Computed values

Q: What does PBEsol give for a Pt3PdNi4(110) slab [P4mm] (film 7.6 angstroms in thickness)?
A: The DOS near E_F (about ±0.2 eV) is 1.641 states/eV per atom, the spin polarisation of the electronic states near the Fermi level is -53.57 % and the largest local spin magnetic moment μ_spin is 0.831 μ_B.

Task: estimate the BEEF-vdW result for the (11-20) surface of ThCd2 [P6/mmm] (12.5 Å film) (remark: doubtful).
Answer: DOS near E_F (about ±0.2 eV) 0.980 states/eV per atom

Q: What does r2SCAN give for a (100)-oriented film of TiCoPtGa (ca. 10 Å thick, outermost gallium exchanged for lead)?
A: The DOS near E_F (about ±0.2 eV) is 0.774 states/eV per atom.

Q: What does HSE06 give for a TiTa6Nb2(11-20) slab [P-3m1] (film 4.6 angstroms in thickness)?
A: The DOS near E_F (about ±0.2 eV) is 1.108 states/eV per atom.